Calculated properties

formula; symmetry; system; functional; remark; result
W₄Ag; No. 87; -; DFT-LDA; -; mean density of states in a window of roughly ±0.4 eV centred on EF 0.799 states/eV per atom
Cu₃Nb₂O₈(001) surface; No. 2; 17.3 Å slab; HSE; not the ground state; VBM depth below vacuum 8.63 eV
PuCl3; P63/m; -; HSE; doubtful; "mean density of states in a window of roughly ±0.4 eV centred on EF 0.573 states/eV per atom; spin polarization near EF 100 %"
ordered NiSe₀.₅S₁.₅; No. 164; two-dimensional (2D) nanosheet, 2L; HISS; -; E_vac − EF 5.41 eV
EuIn₄; -; (110)-oriented slab, thickness of about 9 Å, with substitution of the outermost In by Tl; GGA-PBEsol; -; net magnetization 1.41 μ_B/atom
RuNi₄Al₅(110) surface; No. 12; 7.7 Å slab; r²SCAN; -; "mean nearest-neighbour distance 2.396 Å; film thickness measured between the outermost atomic centers 6.809 Å; shortest interatomic distance d_min 2.294 Å"
W₃Mo₃Ru₇; No. 160; neutral molybdenum vacancy (VMo) (next to 2 Mo and 6 Ru), 52-atom cell, chemical potentials of the pure elements; GGA-PBEsol; -; E_form 3.20 eV
KAsF₆(112̄0) surface; No. 166; 11.2 Å slab; WC; -; CBM depth below vacuum 4.97 eV